DFT results

According to r2SCAN+rVV10 with HSE06 band edges, Pnma yttrium fluoride (010) contacted by P4/mmm PdHg(111) (remark: this method failed a lab check: a barrier's change between two metals on one substrate) has an E$_{c}$ − E$_{F}$ at the interface of 3.63 eV and an E$_{F}$ − E$_{v}$ at the interface of 6.68 eV.
At the r2SCAN with HSE06 band edges level, hafnium dihydride on a 4H-SiC(0001) substrate (remark: this method failed its lab check) shows an E$_{c}$ − E$_{F}$ at the interface of 1.65 eV and an E$_{F}$ − E$_{v}$ at the interface of 1.49 eV.